{"compound": "the gas-phase dissociative electron attachment e⁻ + Zr(MeCp)2Me(OMe) → Zr(MeCp)2Me + OCH3⁻", "method": "r2SCAN-D4//ωB97X-D3(BJ)", "remark": "not checked against measurements", "reaction threshold energy from thermochemistry at 0 K [eV]": 2.79}
{"compound": "gas-phase dissociative electron attachment e⁻ + TiCpF3 → TiF3⁻ + Cp", "method": "B2GP-PLYP-D3(BJ)//ωB97X-D3(BJ)", "remark": "not checked against measurements", "reaction threshold energy from thermochemistry at 0 K [eV]": 2.36}
{"compound": "dissociative attachment process e + ZrH3(SH) → H⁻ + ZrH2(SH) in the gas phase", "method": "CCSD(T)//ωB97X-D3(BJ)", "remark": "not checked against measurements", "reaction threshold energy from thermochemistry at 0 K [eV]": 2.34}
{"compound": "electron-attachment-induced fragmentation of vapor-phase GeH3(NCO) into GeH2(NCO)⁻ and neutral H", "method": "B2GP-PLYP-D3(BJ)//ωB97X-D3(BJ)", "remark": "not checked against measurements", "reaction threshold energy from thermochemistry at 0 K [eV]": 1.12}
{"compound": "gas-phase dissociative ionization e⁻ + Et2S2 → CH3CH2SSCH2 + CH3⁺ + 2 e⁻", "system": "parent molecule: diethyl disulfide", "method": "PBE0-D3(BJ)//ωB97X-D3(BJ)", "remark": "not checked against measurements", "reaction threshold energy from thermochemistry at 0 K [eV]": 13.47}
{"compound": "gas-phase ion-pair formation e⁻ + SiH3(vinyl) → SiH2(vinyl)⁺ + H⁻ + e⁻", "method": "CCSD(T)//ωB97X-D3(BJ)", "remark": "not checked against measurements", "reaction threshold energy from thermochemistry at 0 K [eV]": 10.29}
{"compound": "the gas-phase ion-pair formation e⁻ + AlFCl → AlF⁺ + Cl⁻ + e⁻", "method": "PBE0-D3(BJ)//ωB97X-D3(BJ)", "remark": "not checked against measurements", "reaction threshold energy from thermochemistry at 0 K [eV]": 9.07}
{"compound": "gas-phase dissociative electron attachment e⁻ + SnH2(OMe) → SnH2⁻ + OCH3", "method": "PBE0-D3(BJ)//ωB97X-D3(BJ)", "remark": "not checked against measurements", "reaction threshold energy from thermochemistry at 0 K [eV]": 0.86}
{"compound": "the gas-phase dissociative ionization e⁻ + Te(NCO)2 → Te(NCO)⁺ + NCO + 2 e⁻", "method": "ωB97M-V//ωB97X-D3(BJ)", "remark": "not checked against measurements", "reaction threshold energy from thermochemistry at 0 K [eV]": 11.20}
{"compound": "gas-phase dissociative electron attachment e⁻ + Rh(allyl)2 → Rh(allyl)⁻ + allyl", "method": "ωB97M-V//ωB97X-D3(BJ)", "remark": "not checked against measurements", "reaction threshold energy from thermochemistry at 0 K [eV]": 2.40}
{"compound": "gas-phase dissociative ionization e⁻ + V(O)Me → VMe + O⁺ + 2 e⁻", "method": "B2GP-PLYP-D3(BJ)//ωB97X-D3(BJ)", "remark": "not checked against measurements", "reaction threshold energy from thermochemistry at 0 K [eV]": 20.24}
{"compound": "gas-phase electron-impact dissociative ionization IrOCl4 + e⁻ → O⁺ + IrCl4 + 2e⁻", "method": "ωB97M-V//ωB97X-D3(BJ)", "remark": "not checked against measurements", "reaction threshold energy from thermochemistry at 0 K [eV]": 16.66}
{"compound": "the gas-phase dissociative electron attachment e⁻ + SOBr2 → SOBr⁻ + Br", "method": "B2GP-PLYP-D3(BJ)//ωB97X-D3(BJ)", "remark": "not checked against measurements; a ground state's spin is unsure", "reaction threshold energy from thermochemistry at 0 K [eV]": -0.50}
{"compound": "electron-attachment-induced fragmentation of vapor-phase GaHFCl into GaFCl⁻ and neutral H", "method": "r2SCAN-D4//ωB97X-D3(BJ)", "remark": "not checked against measurements", "reaction threshold energy from thermochemistry at 0 K [eV]": 0.35}
{"compound": "NH2⁻ formation from gaseous TaO(NH2)2 by electron-induced ion-pair dissociation, leaving TaO(NH2)⁺", "method": "r2SCAN-D4//ωB97X-D3(BJ)", "remark": "not checked against measurements", "reaction threshold energy from thermochemistry at 0 K [eV]": 11.17}
{"compound": "the gas-phase dissociative ionization e⁻ + n-C5H12 → CH3CH2CH2CH2CH2 + H⁺ + 2 e⁻", "system": "parent molecule: pentane", "method": "B2GP-PLYP-D3(BJ)//ωB97X-D3(BJ)", "remark": "this method's mean absolute error is over its lab check's limit", "reaction threshold energy from thermochemistry at 0 K [eV]": 17.79}